DFT results

free-standing Hf₀.₅Zr₀.₅O₂ slab (parent phase: polar orthorhombic Pca21, orientation: (001), cation layers: 6), 1 O removed per 26 Å² on each side and 2 F added for each one removed, polar axis along [001], Hf and Zr on alternating planes, faces identified by the as-cut polarization | r2SCAN+rVV10 (remark: not checked against measurements; the film left that phase as it relaxed, and what it became depends on the search) | mean bond length of F bound to 2 cations (at the polarization's positive face): 2.09 Å | mean Bader charge of F bound to 2 cations (at the polarization's positive face): -0.75 e | mean bond length of O bound to 2 cations (at the polarization's positive face): 1.96 Å | mean Bader charge of O bound to 2 cations (at the polarization's positive face): -1.17 e | mean bond length of O bound to 3 cations (at the polarization's positive face): 2.14 Å | mean Bader charge of O bound to 3 cations (at the polarization's positive face): -1.33 e
unsupported (100) nanosheet comprising 8 cationic layers of t-ZrO₂ (P42/nmc), indexing cell: 3.6 × 3.6 × 5.2 Å, surface substitution: O → 2 F, count on each face: 3 per 37 Å² cell | r2SCAN+rVV10 (remark: not checked against measurements; it may have no barrier to the lower form; only metastable) | mean bond length of F bound to 2 cations (inside the film): 2.25 Å | mean Bader charge of F bound to 2 cations (inside the film): -0.82 e
free-standing HfO₂ slab (parent phase: polar orthorhombic Pca21, orientation: (001), cation layers: 6), polar along c, F⁻ addition (positive face) paired with O-to-F exchange (negative face), 1 of each per cell, in-plane area 26 Å² | r2SCAN+rVV10 (remark: not checked against measurements) | mean bond length of F bound to 2 cations (at the polarization's positive face): 2.24 Å | mean Bader charge of F bound to 2 cations (at the polarization's positive face): -0.78 e | mean bond length of O bound to 2 cations (at the polarization's positive face): 2.01 Å | mean Bader charge of O bound to 2 cations (at the polarization's positive face): -1.29 e | mean bond length of O bound to 3 cations (at the polarization's positive face): 2.16 Å | mean Bader charge of O bound to 3 cations (at the polarization's positive face): -1.25 e